diffusion of Sn along the (10-12)[1-210] symmetric tilt GB in hcp Ru
functional: RPBE
remark: the same calculation in r2SCAN missed its lab check
migration barrier of the pair of substitutional Sn and a vacancy on Ru sites (along [1-210]): 2.50 eV
migration barrier of the pair of substitutional Sn and a vacancy on Ru sites (along [10-1-1]): 3.03 eV